- BaSi2 in P4332: HSE06 with spin-orbit coupling difference between the direct and fundamental band gaps (HSE06+SOC) 0.00 eV, HSE06 band gap reduction due to spin-orbit coupling 0.01 eV
- LiTaO2 in P63/mmc: HSE06 with spin-orbit coupling difference between the direct and fundamental band gaps (HSE06+SOC) 0.00 eV, HSE06 band gap reduction due to spin-orbit coupling 0.24 eV
- BiSbTeSe2 in R3m: HSE06 with spin-orbit coupling difference between the direct and fundamental band gaps (HSE06+SOC) 0.00 eV, HSE06 band gap reduction due to spin-orbit coupling 0.65 eV
- CaLu2ZrTe6 in C2/m: HSE06 with spin-orbit coupling difference between the direct and fundamental band gaps (HSE06+SOC) 0.60 eV, HSE06 band gap reduction due to spin-orbit coupling 0.33 eV
- palladium disulfide in #2: HSE06 with spin-orbit coupling difference between the direct and fundamental band gaps (HSE06+SOC) 0.43 eV, HSE06 band gap reduction due to spin-orbit coupling 0.00 eV
- Be4 Hg1 S5 in #82: HSE06 with spin-orbit coupling difference between the direct and fundamental band gaps (HSE06+SOC) 0.00 eV, HSE06 band gap reduction due to spin-orbit coupling 0.02 eV
- bismuth orthoborate in #167: HSE06 with spin-orbit coupling difference between the direct and fundamental band gaps (HSE06+SOC) 0.00 eV, HSE06 band gap reduction due to spin-orbit coupling 0.73 eV
- As3 In3 Se1 Zn1 in #160: HSE06 with spin-orbit coupling difference between the direct and fundamental band gaps (HSE06+SOC) 0.00 eV, HSE06 band gap reduction due to spin-orbit coupling 0.11 eV
- silicon monoselenide in #14: HSE06 with spin-orbit coupling difference between the direct and fundamental band gaps (HSE06+SOC) 0.00 eV, HSE06 band gap reduction due to spin-orbit coupling 0.01 eV
- Pb2O3 in P21/c: HSE06 with spin-orbit coupling difference between the direct and fundamental band gaps (HSE06+SOC) 0.03 eV, HSE06 band gap reduction due to spin-orbit coupling 0.03 eV
- Be4 Po1 Te4 Zn1 in #160: HSE06 with spin-orbit coupling difference between the direct and fundamental band gaps (HSE06+SOC) 0.71 eV, HSE06 band gap reduction due to spin-orbit coupling 0.85 eV
- germanium monotelluride in #62: HSE06 with spin-orbit coupling difference between the direct and fundamental band gaps (HSE06+SOC) 0.29 eV, HSE06 band gap reduction due to spin-orbit coupling 0.06 eV